When a free-standing (110) slab, 1.09 nm thick, of iridium (Ir) (Fm-3m) (slab of 8 atomic layers, ordered Cl adlayer (9.5 atoms/nm²) on the top surface, 300 K, transport along [1-10]) is calculated with RPBE on rescaled r²SCAN geometries (remark: not checked against measurements; functionals differ widely on its moments; the adsorbed atoms are so close that they probably repel and overlap), the ballistic conductance per unit width at E − EF = -0.2 eV is 18.3 G₀/nm, the ballistic conductance per unit width at E − EF = -0.1 eV is 18.1 G₀/nm, the ballistic conductance per unit width at E − EF = +0.1 eV is 21.4 G₀/nm and the ballistic conductance per unit width at E − EF = +0.2 eV is 21.3 G₀/nm.